## amorphous In-Ga oxide (In:Ga = 2:1), O atom (bonded to 3 In and 1 Ga at 1.94 to 2.31 Å), defect-free, quenched sample 8
r2SCAN with semicore states results
remark: such values missed their lab check; a learned potential made the glass
quadrupole coupling C_Q of ¹⁷O: 2.74 MHz